Simulation summary

Crystal	Space group	System	Functional	LDA energy relative to the lower-energy structure reported for its trial [meV/atom]
ZrOS	No. 166	compare: structure	LDA against the same structure	76
Gd(OH)3	No. 4	compare: structure	LDA against the same structure	22
monoclinic Dy2O3	C2/m	compare: structure	LDA against the same structure	11
B2O3	Fdd2	compare: structure	LDA against the same structure	55
GdPd2Sn	Fm-3m	compare: structure	LDA against the same structure	33